half-Heusler RhTiSb was studied in WC, where its effective mass of electrons equals 0.64 m_0. Within DFT-PBEsol, BeCsBrCl2 (Cc) is found to have a maximum zone-centre vibrational frequency of the computational cell of 598.6 cm⁻¹ and a formation energy referenced to the Cmc21 phases of CsBeCl3 and CsBeBr3 of 1.147 meV atom⁻¹. Within r2SCAN+D3(BJ), Sb2SnSe5 (P1) is found to have an effective mass of electrons of 0.75 m_0. Within BLYP, HgMgTe2 (Pmn2_1) is found to have a min. optical phonon freq. at Γ (imag. as negative) of 19.49 cm⁻¹. CdZn5Te5Se (Cm) was studied in BLYP, where its hole conductivity effective mass (directional harmonic mean) equals 0.207 m_0. Within PET-OMAD-S (machine-learned potential), VB3 (R-3m) is found to have a shear modulus (VRH average) of 192.8 GPa, a polycrystalline Young's modulus (Hill) of 452.2 GPa, an elastic stiffness constant C11 of 568.4 GPa, an elastic stiffness constant C12 of 85.32 GPa, an elastic stiffness constant C13 of 137.8 GPa and an elastic stiffness constant C33 of 289.8 GPa. WSTe (C2/m) was studied in rVV10 (remark: without LO-TO splitting), where its highest phonon wavenumber at q = 0 (without LO–TO splitting) equals 334 cm⁻¹. Within DFT (LDA), AuSnAs (R3m) is found to have a hole conductivity effective mass (directional harmonic mean) of 0.217 m_0. Zn2Ag2Y (I4/mmm) was studied in PBEsol+U, where its DOS within ~0.2 eV of EF equals 0.533 states/eV per atom. Within DFT-r2SCAN, V2ZrO4 (Imma) is found to have a magnetization M of 0.0 Bohr magnetons per atom. Al5Ir4Rh (P4/mmm) was studied in PBEsol+DMFT, where its largest long-lived d-shell local moment in the paramagnetic state equals 0.064 Bohr magnetons, its maximum instantaneous local moment of a d shell equals 1.109 Bohr magnetons and its quasiparticle mass enhancement factor m*/mb equals 1.036. Within r2SCAN+D3(BJ), CsK3H4 (I4/mmm) is found to have an ε(0) of 10. Within PET-OMAD-S (machine-learned potential), MgZr3N (Pm-3m) is found to have a cell volume per atom of 18 Å³/atom. GaB4As5 (Cm) was studied in DFT-PBEsol (remark: without LO-TO splitting), where its highest phonon wavenumber at q = 0 (without LO–TO splitting) equals 662 cm⁻¹. Pt5CoMo2 (Amm2) was studied in SevenNet-0 (machine-learned potential), where its shear modulus (VRH average) equals 54.96 GPa, its polycrystalline Young's modulus (Hill) equals 153.2 GPa, its maximum zone-centre vibrational frequency of the computational cell equals 161.4 cm⁻¹, its formation energy referenced to the P63/mmc phases of MoCo3 and MoPt3 equals -12.13 meV atom⁻¹, its Poisson's ratio (Hill) equals 0.393 and its longitudinal sound velocity vl (polycrystalline) equals 4.306 km/s. Within MN15-L, Ag2SrSe2 (I4/mmm) is found to have a theoretical smallest valence-to-conduction band gap at the same k-point of 1.128 eV.